Calculated properties

[r2SCAN+D3(BJ)] C5H10N10O2 (P-1, triclinic) (remark: doubtful: the cell isn't fully relaxed): hole mass (harmonic mean over directions) = 4.386 m_e
[DFT (PBEsol)] Y6ScInN8 (P2/m), -0.8% uniaxial strain along [100]: volume = 14 Å³ per atom